Computed values

r²SCAN+rVV10 shifted to the HSE06 gap gives RbBaPuCl6 in P-31c an optical absorption edge at 1 μm⁻¹ (direct transitions only) of 5.95 eV, a theoretical E_onset − Eg of 2.25 eV, an optical absorption edge at 10 μm⁻¹ (direct transitions only) of 6.25 eV, a 589 nm absorption coefficient due to k-conserving transitions of 0.00 per μm and a theoretical maximum power conversion efficiency of a 0.5 μm thick solar cell from direct absorption of 0.0 %. r²SCAN+rVV10 predicts that In2PrCl5 in #62 has a B/G of 2.26, a longitudinal sound velocity of 3.08 km/s, a transverse wave speed cT of 1.62 km/s, an average sound velocity of 1.82 km/s, a Debye temp. of 179 K and a minimal lattice thermal conductivity (k_min) of 0.38 W/mK. r2SCAN predicts that CuRh9Nb2 in #123 has a R(450 nm) of 66 %, a R(550 nm) of 66 %, a R(633 nm) of 67 % and a R(650 nm) of 67 %. r²SCAN+U predicts that WIn2CsF8 in #2 has a W-site μ_spin magnitude (incl. SOC) of 0.89 Bohr magnetons. r2SCAN predicts that InPt2CaSi in #129 has a mean Bader atomic volume of calcium of 13.5 Å3, a mean Bader atomic volume of platinum of 26.3 Å3, a mean Bader atomic volume of indium of 19.9 Å3 and a mean Bader atomic volume of silicon of 11.4 Å3. r2SCAN gives La3Rh2Ge4 in C2/m a stiffness matrix element C11 of 129 GPa, a stiffness matrix element C12 of 76.9 GPa, a stiffness matrix element C13 of 53.7 GPa, a stiffness matrix element C22 of 154 GPa, a stiffness matrix element C23 of 42.7 GPa and a stiffness matrix element C33 of 177 GPa. r2SCAN predicts that ZnSc2As in #38 has an occupation n_3d per Sc atom of 2.0, an EF-referenced center of mass of the occupied Sc 3d partial DOS of -1.72 eV, an occupation n_3d per Zn atom of 9.9, an EF-referenced center of mass of the occupied Zn 3d partial DOS of -7.56 eV, an occupation n_4s per As atom of 1.6 and an EF-referenced center of mass of the occupied As 4s partial DOS of -11.87 eV. r²SCAN+U predicts that LiSrCoF6 in P21/c has a shear elastic modulus of 26.3 GPa, a Young modulus of 68.3 GPa, a Poisson's ratio ν of 0.30, a D_calc of 3.80 g/cm^3, a bulk modulus B of 56.4 GPa and an elastic anisotropy index Aᵁ of 0.83. r2SCAN predicts that Ir2TiZrLa in #119 has a ħω_p of 3.32 eV, a r.m.s. Fermi speed of 3.38 ×10⁵ m/s, a ρλ of 15.9 ×10⁻¹⁶ Ω m², a minimum plasma frequency of 2.81 eV, a largest intraband plasma frequency of 3.54 eV and a resistivity × MFP along the best axis of 14.2 ×10⁻¹⁶ Ω m². r2SCAN gives ScY3La in #15 a Bader partial charge averaged over La sites of -0.18 e, a Bader partial charge averaged over Y sites of 0.37 e and a Bader partial charge averaged over Sc sites of -0.92 e. r²SCAN+rVV10 predicts that CaCs6S4 in #186 has a Vzz(Ca) of 0.20 ×10²¹ V/m², a quadrupole asymmetry parameter for calcium of 0.00, a magnitude of e²qQ/h at the Ca site of 0.200 MHz and a Ca NQR frequency ν_NQR (highest line) of 0.043 MHz. r²SCAN+rVV10 predicts that TaLiRb2Se4 in #70 has a V/N of 31.7 Å^3/atom.